DFT results

compound  system  method  remark  result
Mg-doped wurtzite BeO with Mg on 16.7% of cation sites  zero external stress, random alloy modelled by one Be₄₀Mg₈O₄₈ SQS  PBEsol  not checked against measurements  electromechanical coupling factor kt² 4.0 %
N dangling bond (backed by two Si) near the interface of Si₃N₄ on Si(001)  0.1 Å into the Si from interface 2, total charge +1, reaction: N-H → bare N + H in a nearby bond  HSE06  one path at one site in one model; the products have a lower arrangement; not checked against measurements  reverse reaction barrier 0.37 eV